DFT results

Si0.5Ge0.5(100) in which the dimer Si carries OH and the dimer Ge carries H, alternating sides along the row, those unreacted Ge-H bonds that were held in place (3 per cell) around the step O-H* + HfCl4 → O-HfCl3* + HCl, cell covering 1.2 square nanometres | finite-field PBEsol (remark: not checked against measurements; one random arrangement of the alloy; the product may have lower forms; each bond is taken as a local mode) | summed infrared intensity of their stretches (after the step, field normal to the surface): 62 km/mol